Simulation summary

Formula; Space group; Theory; Result
orthorhombic BaRuO₃; #33; r2SCAN+U; "ρ 6.32 g/cm^3; decomposition energy ΔE_d (compound minus competing phases) 26 meV per atom"
rhombohedral SrPbYTaO₆; #146; r2SCAN; "ρ 7.61 g/cm^3; decomposition energy ΔE_d (compound minus competing phases) 26 meV per atom; cohesive energy E_c 6.40 eV per atom"
cubic Ra₃SnO; #221; r2SCAN+rVV10; "ρ 7.63 g/cm^3; decomposition energy ΔE_d (compound minus competing phases) -45 meV per atom; cohesive energy E_c 3.74 eV per atom; total density of states (TDOS) at E_F 0.02 per eV per atom"
orthorhombic W₂SiSe₆; #39; r2SCAN; "ρ 5.80 g/cm^3; decomposition energy ΔE_d (compound minus competing phases) 15 meV per atom; cohesive energy E_c 4.54 eV per atom"
tetragonal Zn₃BeTe₄; #121; r2SCAN+rVV10; "ρ 5.59 g/cm^3; decomposition energy ΔE_d (compound minus competing phases) 6 meV per atom; cohesive energy E_c 2.88 eV per atom"
orthorhombic Y₂IrSi; #38; r2SCAN; "ρ 7.52 g/cm^3; decomposition energy ΔE_d (compound minus competing phases) 44 meV per atom; cohesive energy E_c 5.94 eV per atom; total density of states (TDOS) at E_F 0.57 per eV per atom"
triclinic Cs₇KZr₄Ti₆Ge₆O₃₅Te; #1; r2SCAN; "ρ 4.31 g/cm^3; decomposition energy ΔE_d (compound minus competing phases) 45 meV per atom; cohesive energy E_c 5.69 eV per atom"
trigonal Ba₈RuTa₁₅O₄₈; #149; r2SCAN; "ρ 6.92 g/cm^3; decomposition energy ΔE_d (compound minus competing phases) 20 meV per atom; cohesive energy E_c 7.03 eV per atom"
trigonal InGaHf₂Se₆; #156; r2SCAN+rVV10; "ρ 6.53 g/cm^3; decomposition energy ΔE_d (compound minus competing phases) 19 meV per atom; cohesive energy E_c 4.70 eV per atom"
Zn17Hf18N36; P3m1; r2SCAN; "ρ 9.25 g/cm^3; decomposition energy ΔE_d (compound minus competing phases) 53 meV per atom; cohesive energy E_c 5.53 eV per atom; total density of states (TDOS) at E_F 0.23 per eV per atom"
Al4Si33C36; P3m1; r2SCAN; "ρ 3.20 g/cm^3; decomposition energy ΔE_d (compound minus competing phases) 72 meV per atom; cohesive energy E_c 6.28 eV per atom"
tetragonal Fe₃RuPd₁₂; #123; r2SCAN; "ρ 11.03 g/cm^3; decomposition energy ΔE_d (compound minus competing phases) 58 meV per atom; cohesive energy E_c 4.42 eV per atom; total density of states (TDOS) at E_F 0.49 per eV per atom"
orthorhombic Ir₃CdSn₄; #31; LDA; "ρ 12.11 g/cm^3; decomposition energy ΔE_d (compound minus competing phases) 89 meV per atom; total density of states (TDOS) at E_F 0.45 per eV per atom"
tetragonal SrZr₂NbTe₂; #123; r2SCAN+rVV10; "ρ 7.04 g/cm^3; decomposition energy ΔE_d (compound minus competing phases) 247 meV per atom; cohesive energy E_c 5.07 eV per atom; total density of states (TDOS) at E_F 0.69 per eV per atom"
tetragonal Ac₂TeSe₂; #122; r2SCAN; "ρ 7.38 g/cm^3; decomposition energy ΔE_d (compound minus competing phases) 21 meV per atom; cohesive energy E_c 5.08 eV per atom"
CuGe2N3; Cmc21; r2SCAN+rVV10; "ρ 6.24 g/cm^3; decomposition energy ΔE_d (compound minus competing phases) 97 meV per atom; cohesive energy E_c 4.52 eV per atom"